Computed values

S substituting for Cu at the (211) twin boundary in θ-CuAl2, areal solute density 2.71 atoms/nm²
functional: r2SCAN
remark: may include another fault beside the boundary; the solute changed the boundary's structure
shortest sulfur-aluminum distance: 2.27 Å
net Bader charge of the S solute atom: -1.86 e
expansion normal to the boundary relative to the clean boundary: 0.37 Å